According to r²SCAN+rVV10, ordered SnSe1.5Te0.5 (P3m1) has a ΔEf of -0.13 eV/atom.
At the DFT (r2SCAN) level, Ba3Au2Zn2P4 (P-3m1) (-1% biaxial strain in the (0001) plane) shows a volume per atom of 24.0 Å³ per atom.
At the MACE-MPA-0 (machine-learned potential) level, Ta8Ru3Cu5 (P4mm) shows a Voigt–Reuss–Hill shear modulus of 61.45 GPa, a VRH-averaged elastic modulus E of 167.2 GPa, a stiffness matrix element C11 of 306.3 GPa, a stiffness matrix element C12 of 127.4 GPa, a stiffness matrix element C13 of 159.9 GPa and a stiffness matrix element C33 of 284.3 GPa.
According to DFT (r2SCAN), ordered Hf0.25Ti0.75Al2 (Cm) has an average DOS within approximately ±0.4 eV of the Fermi level of 0.413 states/eV per atom.
At the DFT-PBEsol level, CdScSbS (R3m) shows a Voigt–Reuss–Hill shear modulus of 8.28 GPa, a VRH-averaged elastic modulus E of 23.40 GPa, a stiffness matrix element C11 of 53.76 GPa, a stiffness matrix element C12 of 33.50 GPa and a stiffness matrix element C13 of 40.10 GPa.
At the DFT (r2SCAN) level, NbAu2 (P6/mmm) (+2% biaxial strain in the (0001) plane) shows a relative change in the (0001) interplanar spacing of -0.861 %.
At the DFT (r2SCAN) level, Ag3Mn3VTe8 (R-3m) shows a bulk modulus B of 49 GPa.
According to DFT (r2SCAN), Tl2NbO3F (I4mm) (-1% uniaxial strain along [100]) (remark: doubtful) has a hole effective mass (harmonic mean over directions) of 1.673 mₑ.
According to DFT-PBEsol, Sr2AuAsO6 (C2/m) (+1.5% biaxial strain in the (010) plane, other dimensions held) has a hole effective mass (harmonic mean over directions) of 3.150 mₑ and an average in-plane stress (σxx + σyy)/2 (tensile > 0) of 3.998 GPa.
At the PET-OMat-S (machine-learned potential) level, Y5Ga3N8 (C222) shows a softest optical mode frequency at q = 0 (negative if unstable) of -226.8 cm⁻¹.
According to hybrid DFT (HSE06), SrLi4Ge3 (P4/mmm) has a ΔEf of -0.28 eV/atom.
According to DFT-PBEsol, MgTiRh4Zn2 (I-4m2) has an average DOS within approximately ±0.4 eV of the Fermi level of 0.413 states/eV per atom, a Voigt–Reuss–Hill shear modulus of 83.09 GPa, a VRH-averaged elastic modulus E of 217.2 GPa, a highest zone-center phonon frequency of the computed cell of 351.9 cm⁻¹, a ΔE relative to the P4/mmm ordered structure (100% unlike pairs) of 11.67 meV atom⁻¹ and a νH of 0.307.